crystal, space group, case, theory, remark, result
Mg2STe, "R3m, #160", "[1-100], [0001] shear strain component = +1.5%", DFT-r2SCAN, -, static dielectric constant κ 7
TiGe, Imm2, on the lattice of SnGe, PBEsol+DMFT, -, largest long-lived d-shell local moment in the paramagnetic state 1.004 μB; largest instantaneous d-shell magnetic moment 1.867 μB; quasi-particle mass in units of the bare band mass 1.696
NaAgMgSnS4, "I-4, #82", -, DFT-r2SCAN, -, average electron effective mass 0.29 mₑ
Ti2GaB3, "Imm2, #44", -, PET-OMat-S (machine-learned potential), -, bulk modulus K 185 GPa
Zn5S3Se2, "C2, #5", -, Stillinger-Weber (force field), -, cell volume per atom 21 Å³ per atom
In4P2AsSb, P-42m, -, DFT (LDA), without LO-TO splitting, highest optical phonon frequency at Γ 303 1/cm
CuGa2AsS2, "I-4m2, #119", -, DFT-PBEsol, -, cell volume per atom 20 Å³ per atom
HgZn3Se3Te, "P3m1, #156", -, DFT-r2SCAN, -, theoretical electronic band gap 0.6 eV
SnHg2TeSSe, P21, -, DFT-r2SCAN, -, theoretical smallest valence-to-conduction band gap at the same k-point 1.541 eV
HfZrSnSe6, "P312, #149", -, r2SCAN+D3(BJ), -, a-axis length 6.576 angstrom; unit cell dimension c 6.254 angstrom; mass density 6.113 g/cc; mean NN distance 2.683 angstrom
TaMoZnPt, "Pmmm, #47", -, MS-PBEl, -, density of states within about 0.2 eV of the Fermi energy 0.754 states/eV per atom; average electron speed at the Fermi level 3.911 10⁵ m/s
Hg2SiGeP4, "I-4, #82", -, DFT-r2SCAN, without LO-TO splitting, highest optical phonon frequency at Γ 459 1/cm
ZnAlSbTe, R3m, -1% uniaxial strain along [1-100], DFT-HSE06, -, theoretical electronic band gap 2.0 eV
Ir4Ga3Ge, "P4/mmm, #123", -, PET-OMat-S (machine-learned potential), -, c44 46.86 GPa; Poisson's ratio (Voigt–Reuss–Hill average) 0.371; polycrystalline longitudinal sound velocity 4.334 km/s; transverse sound velocity vt of the polycrystalline aggregate 1.960 km/s; Debye temperature derived from elastic moduli 270.0 K
VAu, "P4/nmm, #129", at the lattice parameters of TiAu, DFT-PBEsol, without LO-TO splitting, highest optical phonon frequency at Γ 202 1/cm
Sr2TiNbO6, "I4/m, #87", uniaxial strain ε = +3% along [110], vdW-DF2, -, density of states within about 0.2 eV of the Fermi energy 0.233 states/eV per atom